Simulation summary

When Al5 La1 Pd2 (space group No. 71) is calculated with r2SCAN, the colour CIELAB (L*) is 81, the colour CIELAB (a*) is -2, the colour CIELAB (b*) is 1 and the colour CIELAB (C*) is 2.

We ran r2SCAN on Ac1 O12 Pa3 Rb4 (space group No. 229) and found that its colour CIELAB (L*) is 23, its colour CIELAB (a*) is 0.00, its colour CIELAB (b*) is -14 and its colour CIELAB (C*) is 14.

When Ca3 Mg1 Rh8 (space group No. 160) is calculated with r2SCAN, the colour CIELAB (L*) is 86, the colour CIELAB (a*) is 3, the colour CIELAB (b*) is 5 and the colour CIELAB (C*) is 5.

When Al23 Ni6 Yb4 (space group No. 12) is calculated with r2SCAN, the colour CIELAB (L*) is 80, the colour CIELAB (a*) is 1, the colour CIELAB (b*) is -1 and the colour CIELAB (C*) is 2.

We ran r2SCAN+rVV10 on La1 S4 Sr2 Y1 (space group No. 10) and found that its colour CIELAB (L*) is 38, its colour CIELAB (a*) is 10, its colour CIELAB (b*) is 13 and its colour CIELAB (C*) is 16.

We ran r2SCAN on La3Pd5 (space group P-62m) and found that its colour CIELAB (L*) is 73, its colour CIELAB (a*) is -1, its colour CIELAB (b*) is 0.00 and its colour CIELAB (C*) is 1.

We ran r2SCAN on Au3 Sc1 (space group No. 59) and found that its colour CIELAB (L*) is 76, its colour CIELAB (a*) is 1, its colour CIELAB (b*) is 11 and its colour CIELAB (C*) is 11.

When La6SiP2Te3 (space group C2/m) is calculated with r2SCAN+rVV10, the colour CIELAB (L*) is 60, the colour CIELAB (a*) is -5, the colour CIELAB (b*) is -6 and the colour CIELAB (C*) is 8.

We ran r2SCAN on Fe3 Ni2 (space group No. 71) and found that its colour CIELAB (L*) is 81, its colour CIELAB (a*) is 0.00, its colour CIELAB (b*) is 0.00 and its colour CIELAB (C*) is 0.00.

We ran r2SCAN on Au1 Hf1 Pt1 (space group No. 123) and found that its colour CIELAB (L*) is 69, its colour CIELAB (a*) is -1, its colour CIELAB (b*) is -8 and its colour CIELAB (C*) is 8.

When Au2 La5 Pd1 (space group No. 55) is calculated with r2SCAN, the colour CIELAB (L*) is 84, the colour CIELAB (a*) is -1, the colour CIELAB (b*) is 10 and the colour CIELAB (C*) is 10.

We ran r2SCAN on K2Zn3ScF12 (space group R-3m) and found that its colour CIELAB (L*) is 20, its colour CIELAB (a*) is -1, its colour CIELAB (b*) is 10 and its colour CIELAB (C*) is 10.